With WC, we obtain for the neutral selenium vacancy (VSe) (site 1 of 3) in Hg₇Se₃Te₄ (Cm) (42-atom host supercell, chemical potentials taken from the elemental phases) (remark: doubtful: it includes the strain energy of another functional's geometry) a defect formation energy of 2.41 eV.
Calculations on the neutral tungsten vacancy (VW) (site 1 of 3) in W₃NbS₃Se₅ (Cm) (24-atom host supercell, chemical potentials taken from the elemental phases) with rMS-RPBEl (remark: doubtful: it includes the strain energy of another functional's geometry) yield a defect formation energy of 4.94 eV.
Calculations on the neutral nitrogen vacancy (VN) (next to 1 Hf and 5 Ti) in ordered Hf₀.₅Ti₂.₅N₂ (P1̄) (30-atom host supercell, chemical potentials taken from the elemental phases) with PBEsol yield a defect formation energy of 4.34 eV.
Calculations on the neutral sulfur self-interstitial (Sᵢ) in W₃TaS₂Se₆ (P6̄m2) (48-atom host supercell, chemical potentials taken from the elemental phases) with optPBE-vdW (remark: doubtful: it includes the strain energy of another functional's geometry) yield a defect formation energy of 2.10 eV.